Calculated properties

compound  symmetry  system  method  remark  result  measured
Mn₃Mg₃Se₄Te₂  P3m1, no. 156  biaxially strained by +2% in the (0001) plane  PBEsol  not the ground state  volume 27.9 Å³/atom  -
Mo₇Ti  P4/mmm, no. 123  biaxially strained by -1% in the (001) plane  r²SCAN+rVV10  -  density of states within about 0.2 eV of the Fermi level 0.476 states/eV per atom; energy relative to the unstrained cell 4.970 meV/atom; mean in-plane stress, positive in tension -5.258 GPa  -
4H-tin disulfide  P6₃mc, no. 186  under 4.5 GPa pressure  HSE06+D3(BJ)  -  calculated smallest direct gap 2.234 eV  SnS2 (CdI2 type, P-3m1) at ambient pressure: smallest direct gap = 2.88 eV (single crystal, forbidden direct transitions, optical absorption)
SnCdCuAgSe₂S₂  P1, no. 1  -  PET-OMat-S (machine-learned potential)  -  shear modulus (Hill average) 17.54 GPa; Young's modulus (Hill average) 47.24 GPa; highest zone-centre vibration of the computed cell 287.9 cm⁻¹; energy of mixing from AgCuCdSnSe4 and AgCuCdSnS4 in the I-4 structure 1.602 meV/atom; Poisson's ratio (Hill average) 0.347; longitudinal speed of sound in a polycrystal 3.806 km/s  -
LiCsTe  P4/nmm, no. 129  -  PBEsol  -  lowest optical phonon at the zone centre (negative if imaginary) 48.50 cm⁻¹; mean lattice thermal conductivity at 300 K 1.158 W/(m K); lattice thermal conductivity across the c axis at 300 K 1.417 W/(m K); lattice thermal conductivity along the c axis at 300 K 0.641 W/(m K); mean lattice thermal conductivity at 300 K with a single isotope of each element 1.173 W/(m K); mean electronic relative permittivity 4.861  -
Li₂Sr₂SSeF₂  P4mm, no. 99  -  EV93  doubtful  hole mass (harmonic mean over directions) 0.980 m_e  -
Zn₂Hg₂MgTe₅  I4̄m2, no. 119  -  PBEsol  -  calculated band gap 0.34 eV  -
hydrogen  Pa3̄, no. 205  under 4 GPa pressure  HSE06+D3  doubtful: two programs disagree under rVV10  calculated band gap 9.77 eV  H2 (solid, P63/mmc) at ambient pressure: optical gap = 11.1 eV (solid hydrogen, absorption edge, approximate)